[r2SCAN meta-GGA] (10-11) Sn4Co3 surface (R-3m), 10.3 Å thin film: DOS near EF (about ±0.2 eV) = 0.887 states/eV per atom